Computed values

Crystal & System & Method & Remark & Energy change on moving the solute from its most stable bulk Ir site to the most stable segregation site (negative if bound) [eV] \\
\hline
B at the Σ3 (111)[1-10] symmetric tilt grain boundary (coherent twin) in fcc Ir & 1.3 solute atoms per nm² & DFT-PBEsol & the same calculation in r2SCAN missed its lab check; the solute's site lies off the boundary plane & 0.01 \\